Computed values

Task: estimate the scalar-relativistic r²SCAN result for the calcium–tantalum neutral-atom pair in isolation (lowest unrestricted SCF solution located).
Answer: net unpaired electron count at an internuclear distance of 0.3 Å 1, net unpaired electron count at an internuclear distance of 0.35 Å 1, net unpaired electron count at an internuclear distance of 0.4 Å 1, net unpaired electron count at an internuclear distance of 0.45 Å 1, net unpaired electron count at an internuclear distance of 0.5 Å 1 and net unpaired electron count at an internuclear distance of 0.6 Å 1

Task: estimate the ωB97M-V//ωB97X-D3(BJ) result for the gas-phase dissociation CHI2⁺ → CHI + I⁺ (remark: not checked against measurements; a ground state's spin is unsure).
Answer: 0 K dissociation energy 4.91 eV

Task: estimate the HSE06 hybrid DFT result for a Co_Zn center in cubic zinc selenide (remark: this method missed its lab check).
Answer: only stable charge state q 0.00 e

Q: What does PBEsol on HSE06 geometries give for Vac_Si–Hᵢ in diamond cubic silicon (charge 0, spin 1/2, about Cs symmetry, nucleus: Si with 4 Si at 2.35 to 2.36 Å, 5.89 Å from the atom with the most spin) (remark: the isotropic part lacks core polarization)?
A: The isotropic HFCC of ²⁹Si is -14.3 MHz and the ²⁹Si anisotropic hyperfine parameter b (with A∥ = a + 2b) is -1.81 MHz.

Task: estimate the HISS result for V_O + N near the interface of a-HfO₂ on a-In₂O₃ (2.4 Å deep in a-In₂O₃, measured from interface 1) (remark: one site in one model; a metastable level in HSE06; the glass itself may hold the carrier; includes a wider rearrangement of the stack; the same calculation in HSE06 missed its lab check).
Answer: +4/+3 trap level above the valence band edge of amorphous In₂O₃ 2.60 eV, +3/+2 trap level above the valence band edge of amorphous In₂O₃ 2.07 eV, +2/+1 trap level above the valence band edge of amorphous In₂O₃ 2.69 eV, +1/0 trap level above the valence band edge of amorphous In₂O₃ 2.77 eV and 0/-1 trap level above the valence band edge of amorphous In₂O₃ 2.55 eV

Q: What does HSE06 hybrid DFT give for polar orthorhombic (Pca21) ZrO2 with Ce on 25% of the cation sites (stress-free, one quasi-random Zr24Ce8O64 cell, single domain, axis 1 the long one and 3 along the polarization as counted from fluorite) (remark: not checked against measurements; the polar phase is strongly distorted)?
A: The piezoelectric tensor component d31 is -1.1 pm/V, the piezoelectric tensor component d32 is -2.1 pm/V, the piezoelectric tensor component d15 is -1.9 pm/V and the piezoelectric tensor component d24 is 10.3 pm/V.

Q: What does r2SCAN meta-GGA give for the undissociated 60° dislocation in boron phosphide (BP) (#216) (Burgers vector 1/2⟨110⟩, line along ⟨110⟩, glide plane (111), core structure: glide set, with a 5/7 ring and a single period, dipole array with cores 16 Å apart) (remark: not checked against measurements; the cell has little or no gap, so it may not be converged)?
A: The dislocation core energy per unit length (core radius r_c = b), average of the B and P cores is 0.696 eV/Å and the E/L (core + elastic), B/P core average is 2.073 eV/Å.

Q: What does ωB97M-V/SMD//B3LYP-D4 with no outer waters give for VF₅(OH)⁻ (aq) (singlet state, octahedral geometry)?
A: The lowest V–F bond order (Wiberg) is 0.66, the largest WBI among the V–F bonds is 0.76 and the V–OH Wiberg bond index is 1.11.

Task: estimate the HSE06 on r²SCAN geometries result for an O atom (bonded to 4 Zn; 3.99 Å from the defect) at interstitial H (charge -1; as a hydroxyl; nearest metals Zn at 2.4 Å, Zn at 2.4 Å, Zn at 2.6 Å, Zn at 2.6 Å and Zn at 3.3 Å) in amorphous Ga-Zn oxide (Ga:Zn = 1:5) (remark: such values missed their lab check; a learned potential made the glass; it may ionize in a larger cell; metals trap two of the electrons, and in HSE06 such forms are almost never as stable as charge +1; includes a lasting rearrangement of the glass).
Answer: ¹⁷O QCC (C_Q) 3.01 MHz

Task: estimate the r²SCAN+rVV10 result for a short-circuited LaNiO₃(001)/wurtzite AlN(0001)/LaNiO₃(001) capacitor with LaO-terminated electrodes (single-domain ferroelectric 8 cation planes thick, misfit taken up by straining cubic perovskite LaNiO₃, abrupt interfaces) (remark: not checked against measurements; an electrode reconstructed; a band edge is near the Fermi level in r2SCAN+rVV10, so carriers may spill into the film).
Answer: P_⊥ (E = 0, mid-film structure, vs. layered hexagonal) 119.7 μC cm⁻² and mid-film electric displacement 109.0 μC cm⁻²

Task: estimate the r2SCAN meta-GGA result for an O atom (bonded to 2 Ga and 1 Zn; 3.70 Å from the defect) at interstitial H (charge -1; as a hydroxyl; nearest metals Ga at 2.5 Å, Ga at 2.7 Å, In at 2.8 Å, Ga at 3.2 Å and Zn at 3.2 Å) in amorphous-phase InGaZnO₄ (remark: such values missed their lab check; a learned potential made the glass; it may ionize in a larger cell; metals trap two of the electrons, and in HSE06 such forms are almost never as stable as charge +1; includes a lasting rearrangement of the glass).
Answer: ¹⁷O QCC (C_Q) 4.26 MHz and quadrupolar asymmetry 0.77

Task: estimate the PBEsol on rescaled r²SCAN geometries (VASP) result for Zn substituting for Al at an intrinsic stacking fault (ISF) on (111) in aluminum antimonide (AlSb) (#216) (in the q = -1 charge state) (remark: not checked against measurements; uncertain by about 0.005 eV from the potential step across the fault).
Answer: dopant segregation energy at the site closest to the fault plane, taken from the side of the polar fault with the lower dopant energy, negative values meaning segregation is favored 0.020 eV and dopant segregation energy at the most favorable site near the fault, taken from the side of the polar fault with the lower dopant energy, negative values meaning segregation is favored 0.006 eV

Q: What does TASK give for a stack of SiO2 on the polar faces of 4H-SiC (model 4) (interface 2, the C face, (000-1), of 4H-SiC against SiO2) (remark: one small model of the interface; the same calculation in HSE06 missed its lab check)?
A: The valence band offset (VBM of 4H-SiC less that of amorphous SiO2) is 2.29 eV and the conduction band offset (CBM of amorphous SiO2 less that of 4H-SiC) is 3.25 eV.

Q: What does harmonic transition-state theory on r²SCAN+rVV10//rev-vdW-DF2 give for the reaction Co(tmeda)Cl2* → Co(CH3N(CH3)CH2CHN(CH3)CH3)Cl2* + H* on Al/Co-terminated CoAl(110) (tmeda: tetramethylethylenediamine) (remark: the same calculation in rev-vdW-DF2 missed its lab check on barriers; the energy of spin polarization is rev-vdW-DF2's; may be off by tenths of an eV, from the treatment of spin; may be too high, as its change with spin is borrowed; the slab's lower magnetic state isn't used)?
A: The log10(k_1/s⁻¹), forward step, T = 200 °C is -1.8, the log10(k_1/s⁻¹), forward step, T = 300 °C is 0.5, the log10(k_1/s⁻¹), forward step, T = 400 °C is 2.2 and the log10 k_b (s⁻¹ per site, unit coverages) at 300 °C is -7.1.

Q: What does r2SCAN meta-GGA give for an O atom (bonded to 3 In and 1 Ga; 2.75 Å from the defect) at an O vacancy (charge 0; the missing O was bonded to 3 In; nearest metals In at 1.8 Å, In at 1.8 Å, In at 2.1 Å, Ga at 3.6 Å and Zn at 3.7 Å) in amorphous In-Ga-Zn-O (In:Ga:Zn = 3:1:2) (remark: not checked against measurements; a learned potential made the glass; with the core hole its sign may differ)?
A: The initial-state O 1s core-level binding energy shift relative to the O average in the defect-free film is 0.54 eV and the O 1s binding energy shift in the initial-state approximation, relative to the same atom without the defect is 0.23 eV.

Task: estimate the RPBE on r²SCAN+rVV10 geometries result for one W atom on free-standing pristine graphene, at 2% biaxial tension (remark: the same calculation in r2SCAN+rVV10 missed its lab check).
Answer: binding strength at the deepest site, measured from the isolated atom (positive if bound) 0.17 eV and relative energy of the permeation transition state (reference: isolated atom) 4.79 eV

Task: estimate the PBE0-D3(BJ)/SMD//B3LYP-D4 with 12 explicit outer waters result for the reaction [Fe(H₂O)₆]³⁺ + CH₃S⁻ ⇌ [Fe(CH₃S)(H₂O)₅]²⁺ + H₂O in aqueous solution (ligand, in any protonation state: methanethiolate) (remark: the same calculation in ωB97M-V/SMD missed its lab check; the method's mean absolute error on like measurements is 2.2 log units; a structure keeps a stray imaginary mode; a ligand is largely a radical, so the oxidation state is only formal).
Answer: log K for binding at 25 °C 11.0

Q: What does scalar-relativistic r²SCAN give for the bromine–tellurium neutral-atom pair in isolation (tellurium projectile, bromine target at rest, energies in the laboratory system, classical scattering by the repulsive branch of the lowest state identified) (remark: not checked against measurements)?
A: The cross-section for nuclear stopping at an energy of 260 eV is 643 eV Å², the cross-section for nuclear stopping at an energy of 779 eV is 1200 eV Å², the cross-section for nuclear stopping at an energy of 2597 eV is 2200 eV Å² and the cross-section for nuclear stopping at an energy of 7791 eV is 3440 eV Å².

Q: What does r2SCAN meta-GGA give for an O atom (bonded to 1 In, 1 Ga and 1 Zn; 3.25 Å from the defect) at an O vacancy holding two H (charge 0; as two H on metals; the missing O was bonded to 3 In; nearest metals In at 2.0 Å, In at 2.4 Å, In at 2.5 Å, In at 2.6 Å and In at 3.1 Å) in amorphous In-Ga-Zn-O (In:Ga:Zn = 5:1:6) (remark: such values missed their lab check; a learned potential made the glass; includes a lasting rearrangement of the glass)?
A: The ¹⁷O QCC (C_Q) is 3.12 MHz and the quadrupolar asymmetry is 0.58.

Q: What does CCSD(T)//ωB97X-D3(BJ) give for the gas-phase ion-pair formation e⁻ + MeCHO → CH2CHO⁺ (rearranged) + H⁻ + e⁻ (parent molecule: acetaldehyde) (remark: not checked against measurements)?
A: The reaction threshold energy from thermochemistry at 0 K is 12.41 eV.

Task: estimate the r²SCAN+rVV10 result for the ligand transfer Cl* + Hhfac → hfac* + HCl, which hands hfac to a top Mg atom (originally bonded to 5 Cl) on (101̄4) facet of MgCl₂ (1.56 nm^2 surface supercell) (remark: the saddle may be that of another motion).
Answer: ΔE_ZPE for the barrier measured from the adsorbed state -0.11 eV and zero-point energy correction to the transition-state energy, relative to the separated reactants -0.11 eV

Q: What does ωB97M-V/SMD//B3LYP-D4 give for the breaking of the Si-N bond by F⁻(aq) in silicon nitride modeled as the cluster Si(NHSiH₃)F₂-NHSiH₃ (1 M etchant, 3 more waters treated explicitly, associative channel) (remark: this method missed its lab check)?
A: The ΔG of the reactant complex vs. separated reactants (25 °C) is 24.8 kJ mol⁻¹, the activation free energy ΔG‡ from the isolated reactants to TS1 at 25 °C (H transfer with formation of the Si-O bond) is 50.6 kJ mol⁻¹, the free-energy difference at 25 °C (first intermediate, an adduct, minus separated reactants) is 20.9 kJ mol⁻¹, the Gibbs free energy of TS2 (2 H transfers) relative to the separated reactants at 25 °C is 50.1 kJ mol⁻¹, the G(INT2, adduct) − G(separated reactants) at 25 °C is 9.8 kJ mol⁻¹ and the G(TS3, Si-F forming) − G(separated reactants) at 25 °C is 46.6 kJ mol⁻¹.

Q: What does transition-state theory on ωB97M-V//r²SCAN+rVV10 give for the reaction O-Hf(C5H5)(NMe2)2* + H2O → O-Hf(C5H5)(NMe2)(OH)* + HNMe2 (co-reactant's ligand exchange; following O-H* + HfCp(NMe2)3 → O-Hf(C5H5)(NMe2)2* + HNMe2; the grafted Hf is bonded to one O of the surface) on amorphous Ta2O5 with 4.7 OH per nm² (1.27 nm² cell) (remark: r2SCAN+rVV10 missed its lab check on barriers; a higher saddle may lie on the way; a lower path may exist; one patch of a glass that a learned potential made; the barrier may be largely the molecule's release from another site; the products lie above the transition state)?
A: The log10[k(300 °C)/s⁻¹], starting from the adsorbed state is 7.1 and the log10[k(400 °C)/s⁻¹], starting from the adsorbed state is 7.8.

Q: What does r2SCAN meta-GGA give for Vac_In–Hᵢ in zincblende indium phosphide (charge -2, C3v symmetry, local vibrational mode: the highest of 3, mainly a stretch of P-H)?
A: The wave number within the harmonic approximation is 2358 cm-1, the harmonic vibrational frequency (64-site supercell, single k-point) is 2371 cm-1 and the harmonic frequency with the defect's H replaced by D is 1694 cm-1.

Task: estimate the RPBE on rescaled r²SCAN geometries result for an isolated [110] wire in vacuum, 0.8 nm in diameter, of rhodium aluminide (RhAl) (#221) (periodic Al₈Rh₈ cell of 16 atoms, current parallel to the wire, at 300 K) (remark: not checked against measurements).
Answer: ballistic Landauer conductance at μ − E_F = -0.2 eV 5.34 G₀, ballistic Landauer conductance at μ − E_F = -0.1 eV 3.45 G₀, ballistic Landauer conductance at μ − E_F = +0.1 eV 4.98 G₀ and ballistic Landauer conductance at μ − E_F = +0.2 eV 6.74 G₀

Task: estimate the DFT-LDA result for polar orthorhombic (Pca21) ZrO₂ with Ti on 6.25% of the cation sites (+3% biaxially strained (001) film, disorder represented by a single Zr₃₀Ti₂O₆₄ SQS, concerted polarization flip along the tetragonal pathway) (remark: not checked against measurements; the tetragonal structure is no minimum here, so the path may pass by others).
Answer: ΔE between final and initial polarization states, E_final − E_initial, with dopants kept on their original sites 3.4 meV per formula unit and ferroelectric polarization P_s along c, half of the total reversal 2P_s 42.8 μC cm⁻²

Q: What does RPBE//rev-vdW-DF2 give for the surface reaction HCOOH* + I* ⟶ HCOO* + HI* on the Mo(110) slab (remark: not checked against measurements)?
A: The surface reaction energy ΔE, each adsorbate in its own cell is 1.31 eV.

Q: What does HISS give for C on O's site next to interstitial H in monoclinic HfO2 (P21/c) (on the O site with 3 Hf neighbours at a mean 2.08 Å, net spin 0 μB at charge +1 and 1 μB at charge 0) (remark: it has rearranged away from the named sites; a lower electronic state was found; one charge is never the lowest (negative U); one vibration describes it poorly; from an extrapolated curve; such values missed their lab check)?
A: The electron–phonon coupling strength (Huang–Rhys factor) in charge state 0, from the geometry of charge state +1 is 72.

Q: What does r²SCAN+rVV10 give for Ga-doped m-Hf₀.₅Zr₀.₅O₂ (P21/c), 6.25 cat% Ga, with 1.56% compensating O vacancies (lattice-matched to the polar phase's (111) plane under -1% biaxial strain, own minimum-energy orientation, cation disorder from a single Hf₁₅Zr₁₅Ga₂O₆₃ SQS) (remark: the monoclinic phase is strongly distorted)?
A: The cell volume normalised by the number of cation sites is 34.45 Å³ and the σ_in-plane, mean (+ tensile, − compressive) is 0.4 GPa.

Q: What does optB88-vdW//r²SCAN+rVV10 give for the reaction Ru(EtCp)2 → C14H17Ru* + H* (by C-H scission; Ru(EtCp)2 = bis(ethylcyclopentadienyl)ruthenium) at a full inhibitor layer of bis(dimethylamino)dimethylsilane (bound by SiMe2(NMe2)2 → SiC4H12N* + C2H6N*; 1.3 per nm²) on clean (110) facet of W (simulation cell cross-section 1.48 nm²) (remark: not checked against measurements; an unconfirmed saddle; the inhibitors move aside, over an unknown barrier)?
A: The ΔE‡ relative to the separated reactants is 0.71 eV, the E_TS − E_IS, with the adsorbed state as initial state (IS) is 1.62 eV and the ΔE_TS, inhibited minus uninhibited surface, each at its best site is 3.83 eV.

Q: What does r²SCAN on HSE06 geometries give for a Vac_Ge center in diamond-cubic germanium (#227) (at the measured lattice, charge -3, spin 1/2, about C1 symmetry, nucleus: Ge with 4 Ge at 2.46 to 2.51 Å, 5.68 Å from the atom with the most spin) (remark: probably depends on the cell's size; sensitive to the k-mesh)?
A: The Voronoi atomic spin population ρ is 0.018 electrons.

Q: What does scalar-relativistic LDA give for an isolated pair of neutral He and Sr atoms (lowest electronic state found, relative to the separate atoms) (remark: not checked against measurements)?
A: The interatomic potential energy U(r) at r = 0.07 Å is 9114.8 eV, the interatomic potential energy U(r) at r = 0.1 Å is 5340.3 eV, the interatomic potential energy U(r) at r = 0.125 Å is 3712.1 eV, the interatomic potential energy U(r) at r = 0.15 Å is 2694.0 eV, the interatomic potential energy U(r) at r = 0.2 Å is 1555.0 eV and the interatomic potential energy U(r) at r = 0.25 Å is 991.1 eV.